A neutral Te-on-Cd antisite defect (next to 4 S) in Cd3ZnS2Te2 (Pmm2, no. 25) (supercell size: 32 atoms) was studied in r2SCAN meta-GGA, where its net spin magnetization integrated over the cell equals 2 Bohr magnetons and its largest atomic spin magnetic moment equals 0.703 Bohr magnetons.

Within r2SCAN meta-GGA, a substitutional Sb impurity at the Te site (site 1 of 2) in Hf2Se3Te (P3m1, no. 156) (substitution level 1/8) is found to have a density of states within about 0.4 eV of the Fermi energy of 0.144 states/eV per atom.